{"compound": "Ag2MgGeS4", "space_group": "I-4", "method": "r2SCAN shifted to the HSE06 gap", "n(0)": 2.35, "electronic dielectric constant": 5.51, "n at 589 nm": 2.51, "long-wavelength birefringence": 0.042, "589 nm birefringence": 0.034, "energy at which direct absorption first reaches 1 per micrometre [eV]": 2.54}
{"compound": "barium lead oxide Ba3PbO4", "space_group": "C2/m", "method": "r2SCAN shifted to the HSE06 gap", "n(0)": 2.10, "electronic dielectric constant": 4.39, "n at 589 nm": 2.18, "long-wavelength birefringence": 0.027, "589 nm birefringence": 0.032, "Abbe value": 18}
{"compound": "rubidium calcium copper fluoride RbCaCuF6", "space_group": "Imma", "method": "r2SCAN shifted to the HSE06 gap", "n(0)": 1.58, "electronic dielectric constant": 2.49, "n at 589 nm": 1.62, "long-wavelength birefringence": 0.024, "589 nm birefringence": 0.036, "Abbe value": 16}
{"compound": "Np2OF8", "space_group": "Immm", "method": "r2SCAN+rVV10 shifted to the HSE06 gap", "n(0)": 1.63, "electronic dielectric constant": 2.67, "n at 589 nm": 1.66, "long-wavelength birefringence": 0.261, "589 nm birefringence": 0.281, "Abbe value": 34}